DFT results

crystal	space group	system	theory	result	experiment
Pb2ZrTiO6	Imm2	-	PBE	reciprocal of the direction-averaged inverse hole effective mass 0.557 m_e; energy of mixing ΔE_mix (reference states: PbZrO3 and PbTiO3, both in space group Amm2) 6.479 meV atom⁻¹	-
Pb4 S3 Se1	Pm-3m	-	LDA	average volume per atom 25.1 A^3/atom	-
Co	-	slab model of the (0001) surface, ~14 Å thick, outermost Co replaced by Ni	PBE	N(E) within ~0.2 eV of EF 1.101 states/eV per atom; near-EF spin polarization -71.28 %; maximum local spin moment 1.667 Bohr magnetons	-
K2WBr6	Fm-3m	-	PBE	formation energy from the elements -1.08 eV per atom	K2WBr6 (phase not stated): formation enthalpy -1085 kJ/mol (single crystal, 298 K)